In5/Pt(111), minimum-energy piled-up or vertical arrangement by r²SCAN+rVV10 (remark: the program warned about an electronic state; the heaped form may be barely stable, or a saddle) => minimum In-In interatomic distance in the cluster 3.10 Å, shortest bond length to surface Pt 2.61 Å, Bader net charge on the supported cluster (positive = electron-deficient) 2.29 e, Σm_Hirshfeld over the cluster atoms (spin only) 0.0 μB, cluster/support interaction energy with the isolated cluster kept at its adsorbed geometry (positive for attraction) 12.20 eV
In_5/TiO$_2$(110) (rutile, clean surface), minimum-energy piled-up or vertical arrangement by r²SCAN+rVV10 (remark: depends on the slab's thickness) => minimum In-In interatomic distance in the cluster 3.04 Å, shortest bond length to surface O 2.13 Å, Bader net charge on the supported cluster (positive = electron-deficient) 3.50 e, Σm_Hirshfeld over the cluster atoms (spin only) 0.0 μB, cluster/support interaction energy with the isolated cluster kept at its adsorbed geometry (positive for attraction) 5.97 eV
In_2 cluster on the clean W-terminated WC(0001) surface, minimum-energy piled-up or vertical arrangement by r²SCAN+rVV10 => minimum In-In interatomic distance in the cluster 2.91 Å, shortest bond length to surface W 2.88 Å, Bader net charge on the supported cluster (positive = electron-deficient) 0.17 e, Σm_Hirshfeld over the cluster atoms (spin only) 0.0 μB, cluster/support interaction energy with the isolated cluster kept at its adsorbed geometry (positive for attraction) 3.34 eV